Q: What does DFT-r2SCAN give for ScPdSi [Pnma, no. 62] (r2SCAN structure, axes b < a < c)?
A: The average Fermi velocity is 3.56 ×10⁵ m/s.

Q: What does PBEsol + Boltzmann transport with a constant relaxation time give for SrAg2 [Imma] (r2SCAN structure, axes a < b < c) (remark: the same calculation in r2SCAN missed its lab check on Hall coefficients for a constant mean free path)?
A: The ordinary R_H (B ∥ a, B → 0, 295 K) is -4.67 ×10⁻¹⁰ m³/C, the ordinary Hall effect (OHE) coefficient in a weak b-axis magnetic field at 295 K (negative for electrons) is -2.88 ×10⁻¹⁰ m³/C, the ordinary Hall resistivity per unit field ρ_H/B at 295 K for weak B along c (negative for electron-like conduction) is -1.74 ×10⁻¹⁰ m³/C and the ordinary Hall coefficient R_0 in the weak-field limit at 295 K, averaged over directions (negative for electron-like carriers) is -3.10 ×10⁻¹⁰ m³/C.

Q: What does DFT-HSE06 give for Sr on C's site in 3C-SiC [F-43m] (charge +4) (remark: from a small supercell, whose images affect the defect strongly)?
A: The d_Sr–Si (4 nearest Si) is 2.67 Å.

Task: estimate the scalar-relativistic LDA result for an isolated neutral I–Re atom pair (lowest electronic state found, classical scattering by the repulsive part of the potential, by centre-of-mass energy) (remark: not checked against measurements).
Answer: transport cross section at 100 eV 5.74 Å², transport cross section at 300 eV 3.75 Å², transport cross section at 1000 eV 2.15 Å² and transport cross section at 3000 eV 1.21 Å²